Calculated properties

Within r2SCAN meta-GGA, the (010) surface of Nb4B3C2 (space group Cmcm) (ending in NbC over NbC and Nb) is found to have an outer atoms move out from slab middle (C) of -0.01 Å and an outer atoms move out from slab middle (Nb) of -0.11 Å.
Within r2SCAN meta-GGA, an orthorhombic Cu₂HgSiS₄(120) slab (space group Pmn2₁, #31) (Si termination above CuS) is found to have an outer atoms move out from slab middle (Si) of -0.79 Å.
Within r2SCAN+rVV10, an orthorhombic ordered MgSe₀.₇₅S₀.₂₅(110) slab (space group Pmn2₁, #31) (MgS termination above MgSe) is found to have an outer atoms move out from slab middle (S) of 0.02 Å and an outer atoms move out from slab middle (Mg) of -0.44 Å.
Within r2SCAN meta-GGA, the (100) face of monoclinic iron carbide (Fe₅C₂) (space group C2/c, #15) (a half-occupied layer of Fe termination above Fe and C) is found to have an outer atoms move out from slab middle (Fe) of -0.14 Å.
Within r2SCAN+U, the (110) face of monoclinic lithium manganese oxide (LiMn₂O₄) (space group C2/m, #12) (a half-occupied layer of Mn termination above Li) is found to have an outer atoms move out from slab middle (Mn) of -0.04 Å.
The (110) surface of MAB phase Mn2AlB2 (space group Cmmm) (ending in half a plane of Al over B) was studied in r2SCAN meta-GGA, where its outer atoms move out from slab middle (Al) equals -0.12 Å.
Within r2SCAN meta-GGA, a monoclinic Cu₂CdSiSe₃S(010) slab (space group Cm, #8) (Cu termination above Se) is found to have an outer atoms move out from slab middle (Cu) of -0.74 Å.
Within r2SCAN meta-GGA, the (201̄) face of monoclinic nickel chromium sulfide (NiCr₂S₄) (space group C2/m, #12) (S termination above Cr) is found to have an outer atoms move out from slab middle (S) of 0.02 Å.